Calculated properties

Formula  Space group  Theory  Volume [A^3/atom]
TiHfPbSrO6  Pmm2  DFT-PBEsol  13.1